First-principles data

At the r²SCAN level, ZnBeSe2 (space group Pmn21) shows a closest Be–Se contact distance of 2.23 Å and a closest Zn–Se contact distance of 2.42 Å.

At the r2SCAN+rVV10 level, SrAu2S2 (space group I41/amd) shows a closest Au–S contact distance of 2.32 Å and a closest Sr–S contact distance of 2.99 Å.